Ag4Cu3 [C2/m] was studied in TM, where its density of states within about 0.2 eV of the Fermi level equals 0.285 states/eV per atom. the (110) BaCaZn surface [P4/nmm] (t_film = 8.1 Å) was studied in r²SCAN+SOC, where its calculated band gap equals 0.00 eV. KPrO2 [R-3m] was studied in DFT (PBEsol), where its magnetic moment equals 0.50 μB per atom. A neutral In-on-Au antisite (site 1 of 5) in Au12CuIn3 [P4/mmm] (cell size N_atoms = 32) was studied in WC (remark: doubtful), where its density of states within about 0.4 eV of the Fermi level equals 0.341 states/eV per atom.